First-principles data

Crystal	Case	Method	Remark	Shortest Si–Ti bond length [Å]	Length of the longest silicon–titanium bond [Å]	Si-Si bond distance [Å]	Si–Ru(ads) bond length [Å]
clean (001)-oriented C54 TiSi<sub>2</sub> surface	surface Si atom (bonded to 4 Ti and Si, and to Ru of the adsorbate; level with the adsorbate-free surface's top heavy atom) beside intact adsorbed RuCp2, areal coverage of 0.64 per square nanometer	r2SCAN+rVV10	the thin slab distorts; the surface is metastable, as it has a lower form; partly dissociated, with a bond stretched by over 18%; a bond of the surface opens	2.53	2.87	2.57	2.27